compound; space group; method; bulk modulus [GPa]
TaCu; Pm-3m; DFT-r2SCAN; 204